Computed values

We ran HSE06 hybrid DFT on Au<sub>2</sub>K<sub>2</sub>Cs<sub>2</sub>O in I4/mmm, tetragonal and found that its calculated energy gap is 1.78 eV.
When BeSiO<sub>3</sub> in Aem2, orthorhombic is calculated with PBEsol, fully quasi-harmonic, the mean linear thermal expansion coefficient at 300 K (full QHA, PBEsol) is 3.2 ×10⁻⁶ K⁻¹.
When Be<sub>2</sub>CaN<sub>2</sub> in P-3m1, trigonal is calculated with DFT (PBE), the calculated smallest direct gap is 2.92 eV.
We ran r2SCAN meta-GGA on Sn<sub>3</sub>Sc<sub>4</sub>S<sub>12</sub> in P2/m, monoclinic and found that its ρ is 3.48 g/cm^3 and its E<sub>coh</sub> per atom is 4.56 eV per atom.
We ran r2SCAN meta-GGA on Ta<sub>2</sub>LiNSe<sub>2</sub> in R-3m, rhombohedral and found that its average volume per atom is 14.8 Å3/atom.
When InZn<sub>2</sub>LiSe<sub>4</sub> in I-4, tetragonal is calculated with r2SCAN meta-GGA, the ρ is 4.86 g/cm^3, the E<sub>hull</sub> (compound itself excluded from the hull) is 6 meV/atom and the E<sub>coh</sub> per atom is 3.07 eV per atom.
When FeSrO<sub>2</sub>F in P4/mmm, tetragonal is calculated with r2SCAN meta-GGA, the ρ is 5.26 g/cm^3 and the E<sub>coh</sub> per atom is 5.23 eV per atom.
We ran r2SCAN meta-GGA on CuGe<sub>4</sub>P<sub>3</sub> in Pmm2, orthorhombic and found that its ρ is 4.63 g/cm^3, its E<sub>coh</sub> per atom is 3.79 eV per atom and its D(E<sub>F</sub>) is 0.04 per eV per atom.
We ran r²SCAN+rVV10 on Cu<sub>2</sub>Ca<sub>3</sub>O<sub>4</sub>Br<sub>2</sub> in I4/mmm, tetragonal and found that its maximum local magnetic moment is 0.49 μB, its magnetisation μ<sub>0M</sub> is 0.00 T and its magnetic energy difference ΔE = E<sub>other</sub> − E<sub>FM</sub> (lowest-energy other order) is -62 meV per magnetic atom.
When Pb2OsI6 in P21/c is calculated with r²SCAN+rVV10, the magnetic moment is 0.00 μ_B/atom.
When PbPd3O4 in Pm-3n is calculated with DFT (PBE), the compression modulus is 153 GPa.
We ran r2SCAN meta-GGA on Rb<sub>3</sub>SbO<sub>4</sub> in I-42m, tetragonal and found that its enthalpy of formation is -1.65 eV per atom.